Calculated properties

1. N2 on the (211) surface of iridium precovered with 11.0 fluorine atoms per nm², simulation cell of 1.09 nm² in the surface plane: optB88-vdW//rev-vdW-DF2 (remark: the same calculation in rev-vdW-DF2 missed its lab check on clean surfaces; the layer rearranges into a higher form than its reference, and a lower one may exist) binding energy to the surface (negative if bound) -0.14 eV, change in E_ads with respect to the pristine surface (positive = less strongly bound) 0.81 eV
2. the reaction CF2C(O)CHC(CF3)O* → CF3C(O)CHC(CF)O* + F* on Ru(0001): optB88-vdW//rev-vdW-DF2 (remark: the same calculation in rev-vdW-DF2 missed its lab check) activation barrier relative to the adsorbed reactant 0.41 eV
3. CF4/H:4H-SiC(0001), with each top-layer Si bonded to a single H, intact molecule, surface coverage 1.02 nm^-2: RPBE-D3//r2SCAN+rVV10 (remark: not checked against measurements) ΔE_ads (negative means binding) -0.10 eV
4. dissociative attachment process e + In(O)H → O + InH⁻ in the gas phase: r2SCAN-D4//ωB97X-D3(BJ) (remark: not checked against measurements) minimum energy thermochemically required for the reaction at 0 K 3.13 eV